First-principles data

PET-OMAD-S (machine-learned potential) predicts that In3Sb2As [I-4m2] has a G_VRH of 21.63 GPa, an aggregate Young's modulus Y (VRH) of 56.03 GPa, a C11 of 78.97 GPa, a C12 of 22.18 GPa, a C13 of 36.31 GPa and a C33 of 62.30 GPa. r2SCAN+rVV10 gives ordered W₀.₅Mo₀.₅Se₂ [#187] a wavenumber of the lowest-lying optical phonon at the Brillouin zone centre (negative if imaginary) of 23.33 cm-1. Experiment gives Ge (Fd-3m) a microindentation hardness of 7.644 GPa, a longitudinal speed of sound of 5.41 km/s and a transverse speed of sound of 3.1 km/s (293 K). Experiment gives Ge (diamond, Fd-3m) a Poisson's ratio of 0.27 (300 K). Experiment gives Ge (phase not stated) a Debye temperature of 374 K (low temperature limit). RPBE predicts that hexagonal-diamond Ge (relaxed from the hexagonal diamond structure) (remark: doubtful) has a C44 of 34.64 GPa, a Poisson's ratio from the Hill-averaged bulk and shear moduli of 0.188, an empirically predicted hardness H_V of 6.540 GPa, a longitudinal sound velocity v_l (polycrystalline) of 4.784 km s⁻¹, a polycrystalline shear wave velocity of 2.967 km s⁻¹ and an elastic Debye temperature θ_D of 335.2 K. WC predicts that Ti₂GeO₆ [#21] (remark: doubtful) has a reciprocal of the direction-averaged inverse hole effective mass of 2.286 m₀. PBEsol predicts that SnSi₅ [#44] ((001) biaxial strain, ε = -1%) has a distance from Sn to its farthest first-shell neighbor of 2.581 Å and an out-of-plane strain normal to (001) of 0.822 %. PET-MAD-S 1.6+D3(BJ) (machine-learned potential) gives ordered MoSe₀.₅Te₁.₅ [#156] a cell volume per atom of 24.2 Å3/atom. SCAN gives ordered Mg₀.₇₅Zn₀.₂₅O [#221] ((001) biaxial strain, ε = -1.6%) a cell volume per atom of 9.1 Å3/atom. HSE06 gives Ca2TiRuO6 [I4/m] (on the lattice of Sr2TiRuO6) a magnetization M of 0.20 μB per atom. WC predicts that In₆P₅As [#21] has a cell volume per atom of 26.4 Å3/atom. PBE predicts that Be2AlN2Cl [P-6m2] (remark: doubtful) has an average electron effective mass of 0.57 m₀. MS2 gives MnVSb2Br2 [Pm] (on the lattice of MnVAs2Br2) a computed energy gap of 0.00 eV. PBEsol gives Fe₃PtNi₄ [#123] (under uniaxial strain of +0.5% in the [001] direction) a computed energy gap of 0.00 eV.